Crystal & Space group & Case & Functional & Remark & Result \\
\hline
amorphous SiO2 with 4.1 Si-CH3 per nm² & - & one impact of a neutral 15 eV Ar atom, incident along the normal, on a line that passes 0.98 Å from H 1.2 Å above the top and 1.54 Å from H 1.4 Å above the top, slab at 0 K & r2SCAN molecular dynamics & the total energy wasn't well conserved; one trajectory, not a mean; a learned potential made the glass & peak recoil kinetic energy of any single O atom in the slab 0.39 eV; peak recoil kinetic energy of any single Si atom in the slab 1.24 eV; peak recoil kinetic energy of any single C atom in the slab 2.53 eV; peak recoil kinetic energy of any single H atom in the slab 0.49 eV \\
non-crystalline In–Ga–Zn oxide with [In]:[Ga]:[Zn] = 1:4:1 & - & 102 O atoms, quenched, defect-free, sample ID 4 & r2SCAN with semicore states & such values missed their lab check; a learned potential made the glass & mean absolute ¹⁷O NQCC (C_Q) over all O nuclei 4.45 MHz; mean abs(C_Q) of ¹⁷O (75 sites, O–metal CN = 3) 5.04 MHz; mean abs(C_Q) of ¹⁷O (26 sites, O–metal CN = 4) 2.83 MHz \\
bilayer of GaSe-type Ga2SSe (S-Ga-Ga-Se from the bottom) on GaSe in AbbA CbbC stacking & - & stacking sequence read from the bottom up, capital letters denote anions, lattice-matched by strain & optB86b-vdW & not checked against measurements & VBM relative to the vacuum level above -5.543 eV; conduction band minimum relative to the top vacuum level -4.100 eV \\
α-quartz GeO2 & P3121 & B on Ge's site & r2SCAN with HSE06 band edges + a polaron self-interaction correction & this method missed its lab check on levels & lattice relaxation energy for electron capture by the 0 charge state 1.88 eV; mean phonon energy of the q → q − 1 electron-capture transition with q = 0 46 meV; lower limit of the Huang-Rhys parameter for electron capture at q = 0 41.2; classical electron capture barrier ΔE$_{b}$ (initial charge 0) 0.14 eV \\
4H-carborundum & - & complex of Al replacing Si and an interstitial F atom, 4H polytype, charge -1, spin 1/2, on the hexagonal site of Si, about C1 symmetry, nucleus: F with 1 Al at 1.77 Å and 1 Si at 1.83 Å, part of the defect, 2.21 Å from the atom with the most spin & HSE & this charge is never the stable one; in a test radical the isotropic part was over 25% off the all-electron value & isotropic part of the fluorine-19 hyperfine coupling 194 MHz; axial component b of the fluorine-19 hyperfine interaction (A∥ = a$_{iso}$ + 2b) 126 MHz \\
unpassivated clean InP(110) surface & - & neutral Ga atom on In's site, in-plane supercell area 1.47 nm² & rev-vdW-DF2//r2SCAN+rVV10 & r2SCAN+rVV10 missed its lab check & ΔE$_{seg}$ from layer 6 to the surface layer, negative when the atom prefers the surface layer 0.06 eV; ΔE$_{seg}$ from layer 6 to layer 2, negative when the atom prefers layer 2 0.00 eV; segregation energy from the sixth atomic layer to the third atomic layer, negative if favourable -0.01 eV; segregation energy from layer 6 to layer 4, negative if favorable -0.01 eV \\
an O vacancy with Mg in place of Hf beside it near the interface of amorphous HfO2 on amorphous SiO2 & - & 0.3 Å into the amorphous HfO2 from interface 1 & r²SCAN & one site in one model; a metastable level in HSE06; the glass itself may hold the carrier; the same calculation in HSE06 missed its lab check & 0/-1 CTL referenced to the VBM of amorphous HfO$_{2}$ 4.39 eV \\
pristine W(110) & - & surface W atom (bonded to H and 10 W; level with the adsorbate-free surface's top heavy atom; one of 2 alike) beside the adsorbed product of the step B2H6 → H* + B2H5* (B2H6 dissociates at its B-H bond), at a coverage of 0.88/nm² & PBEsol ΔSCF on r2SCAN+rVV10 geometries & its lab check passed, but had no case like this; the product may have lower forms & W 4f7/2 core-level binding energy relative to E$_{F}$ (calibrated against one experimental peak) 31.20 eV; W 4f7/2 core-level shift with respect to the substrate line -0.19 eV \\